DFT results

Sn(100)/CeO2(111) by r²SCAN+rVV10 (remark: this method failed a lab check: work of separation) => work of separation 0.82 J/m²
LaGaO3–LaAlO3 heterointerface on LaAlO3(001) by a dielectric-dependent hybrid with spin–orbit coupling (remark: this method failed a lab check: barrier for electrons) => conduction band offset (LaAlO3 relative to LaGaO3) 0.193 eV
Rh(001)/ZrSiO4(100) (zircon structure) interface by r²SCAN+rVV10 (remark: this method failed a lab check: a work of adhesion's change between two substrates) => work of separation 1.25 J/m², work of adhesion (lesser of the work of separation and twice the metal surface energy) 1.25 J/m², contact angle 126 degrees
P63/mmc Os(0001) on R-3c Al2O3(0001) by r²SCAN+rVV10 with HSE06 band edges (remark: this method failed a lab check: a barrier's change between two metals on one substrate) => Schottky barrier Φn 3.57 eV, Schottky barrier Φp 4.63 eV
TiAl3(112)/Ba4As2O(001) interface by r²SCAN+rVV10 with HSE06 band edges (remark: this method failed a lab check: a barrier's change between two metals on one substrate) => Schottky barrier Φn 0.11 eV, Schottky barrier Φp 1.02 eV
K(110)/Mo2C(101) (ζ-Fe2N structure) interface by r²SCAN+rVV10 => interfacial distance 2.21 Å
Ir(111)/Mo5Si3(101) (W5Si3 structure) interface by r²SCAN+rVV10 (remark: this method failed its lab check) => work of separation 5.23 J/m², work of adhesion (lesser of the work of separation and twice the metal surface energy) 5.23 J/m², contact angle 37 degrees
Y2BiO2(103)/CuSbS2(001) by r²SCAN+rVV10 (remark: this method failed a lab check: work of separation) => work of separation 0.72 J/m²
P2/c GdTaO4(001) on I4/mmm Ba2ZrO4(110) by r²SCAN+rVV10 => work of separation 1.58 J/m², minimum distance across the interface d_min 2.04 Å, interface dipole barrier 1.39 eV
InP0.75As0.25–Al0.3125In0.6875As heterointerface on InP(001) by HSE06 with spin–orbit coupling => conduction band offset (Al0.3125In0.6875As relative to InP0.75As0.25) 0.084 eV, valence band offset (InP0.75As0.25 relative to Al0.3125In0.6875As) -0.174 eV, calculated band gap of InP0.75As0.25 1.094 eV, calculated band gap of Al0.3125In0.6875As 1.003 eV
Ni2Si(101)/Mg3BN3(10-12) interface by r²SCAN+rVV10 with HSE06 band edges (remark: this method failed a lab check: a barrier's change between two metals on one substrate) => Schottky barrier Φn 0.53 eV, Schottky barrier Φp 2.05 eV
crystalline W3TaN4–amorphous Al2O3 interface, interfacial oxygen 7 nm⁻² by r²SCAN with HSE06 band edges (remark: a learned potential made the glass; doubtful) => Schottky barrier Φp 2.718 eV
TiSi(001)/HgCdTe2(100) [zincblende (110)] interface by r²SCAN+rVV10 with HSE06 band edges (remark: this method failed a lab check: a barrier's change between two metals on one substrate) => Schottky barrier Φn -0.39 eV, Schottky barrier Φp 0.83 eV
InP(110) on a Rb2TeCl6(110) substrate by r²SCAN+rVV10 with HSE06 band edges => valence band offset (InP relative to Rb2TeCl6) 1.87 eV, conduction band offset (InP relative to Rb2TeCl6) 0.17 eV
P-1 HfZrO4(110) on Fm-3m Au(100) by r²SCAN+rVV10 (remark: this method missed its lab check) => bulk-crystal DC dielectric constant of the film material in the thickness direction 20.2, optical dielectric constant of the film's bulk crystal along the film normal 4.84
P-3m1 Sb2Te(0001) on Pbca HfO2(010) by r²SCAN+rVV10 => minimum distance across the interface d_min 2.67 Å, interface dipole barrier -0.56 eV
NbS on GaAs(001) by r2SCAN meta-GGA => specific interfacial energy 0.28 J/m²
Al(110)/Ca3SnO(110) by r²SCAN+rVV10 => minimum distance across the interface d_min 2.65 Å, interface dipole barrier 1.89 eV
Ir(100)/Al6Ge5(11-20) interface by r²SCAN+rVV10 with HSE06 band edges (remark: this method failed a lab check: a barrier's change between two metals on one substrate) => Schottky barrier Φn 0.95 eV, Schottky barrier Φp -0.14 eV
NbC(100)–1L WSSe (S side down) interface by r²SCAN+rVV10 with HSE06 band edges (remark: this method failed a lab check: a barrier's change between two contacts, against spectra) => Schottky barrier Φn 0.192 eV, Schottky barrier Φp 1.738 eV
Im-3m W(100) on I4/mmm Ba4As2O(001) by r²SCAN+rVV10 with HSE06 band edges (remark: this method failed a lab check: a barrier's change between two metals on one substrate) => Schottky barrier Φn -0.04 eV, Schottky barrier Φp 1.18 eV
Pnma Mg2SiO4(100) on I4/mmm Ca4As2O(001) by r²SCAN+rVV10 => work of separation 1.47 J/m², minimum distance across the interface d_min 2.32 Å, interface dipole barrier -1.41 eV
ScPd2Ga on N-terminated diamond(111) by r²SCAN with HSE06 band edges (remark: this method failed its lab check) => Schottky barrier Φn 0.59 eV, Schottky barrier Φp 4.71 eV
Ge–Ge0.84375Si0.15625 heterointerface on Si(001) by HSE06 with spin–orbit coupling => conduction band offset (Ge0.84375Si0.15625 relative to Ge) -0.079 eV, valence band offset (Ge relative to Ge0.84375Si0.15625) 0.176 eV, calculated band gap of Ge 0.455 eV, calculated band gap of Ge0.84375Si0.15625 0.552 eV